When lead sesquioxide in Pmn21, orthorhombic is calculated with r2SCAN, the ΔEf is -1.0 eV atom⁻¹. As measured, Pb2O3 (P21/c) has a formation enthalpy of -491.7 kJ/mol (298 K).
We ran r²SCAN+U on VTlRb2OF5 in I4mm, tetragonal and found that its ΔEf is -2.8 eV atom⁻¹.
We ran r²SCAN+rVV10 on NpRb2CsBr8 in P2/m, monoclinic and found that its ΔEf is -1.6 eV atom⁻¹.
We ran r2SCAN on Au7Cu2 in P-62m, hexagonal and found that its ΔEf is 0.0 eV atom⁻¹.
When TlCsGeTe3 in P-1, triclinic is calculated with r²SCAN+rVV10, the ΔEf is -0.5 eV atom⁻¹.
We ran r2SCAN on MnNaSb in P4/nmm, tetragonal and found that its ΔEf is -0.5 eV atom⁻¹.
We ran r2SCAN on Aurivillius-phase Ti3Bi2La2O12 and found that its ΔEf is -3.0 eV atom⁻¹.
We ran r2SCAN on NiTi10Sb5 in I422, tetragonal and found that its ΔEf is -0.6 eV atom⁻¹.
We ran r²SCAN+rVV10 on Nb2BaTl2O7 in C2/m, monoclinic and found that its ΔEf is -2.6 eV atom⁻¹.
We ran r2SCAN on Al6PtRh5 in Cmmm, orthorhombic and found that its ΔEf is -1.1 eV atom⁻¹.
We ran r2SCAN on ZnCoMg2 in Imm2, orthorhombic and found that its ΔEf is 0.0 eV atom⁻¹.
When TaAlBa2S6 in R-3m, rhombohedral is calculated with r2SCAN, the ΔEf is -1.7 eV atom⁻¹.
We ran r2SCAN on YAgW2O8 in P1 and found that its ΔEf is -2.4 eV atom⁻¹.
When ZnCuHf2 in Fm-3m, cubic is calculated with r2SCAN, the ΔEf is -0.1 eV atom⁻¹.
When CaMgCu17 in R3m is calculated with r2SCAN, the ΔEf is 0.0 eV atom⁻¹.
When Ga3PdCa3Ge2 in P-62m, hexagonal is calculated with r2SCAN, the ΔEf is -0.7 eV atom⁻¹.
We ran r2SCAN on type-II clathrate Na3Si17 and found that its ΔEf is 0.0 eV atom⁻¹.
We ran r2SCAN on OsGdCa2O6 in C2/m, monoclinic and found that its ΔEf is -2.7 eV atom⁻¹.
When NpAuN in P4/nmm, tetragonal is calculated with r2SCAN, the ΔEf is -1.1 eV atom⁻¹.
When Pd2TbSi2 in I4/mmm, tetragonal is calculated with r2SCAN, the ΔEf is -1.0 eV atom⁻¹.
We ran r2SCAN on In2Ag9Ba3 in Immm, orthorhombic and found that its ΔEf is -0.2 eV atom⁻¹.
When La2Co2Zn in C2/c is calculated with r2SCAN, the ΔEf is 0.0 eV atom⁻¹.
When Y8Sn3Te4S in R-3m is calculated with r²SCAN+rVV10, the ΔEf is -1.4 eV atom⁻¹.
We ran r2SCAN on AuCuTi2 in P4/mmm, tetragonal and found that its ΔEf is -0.3 eV atom⁻¹.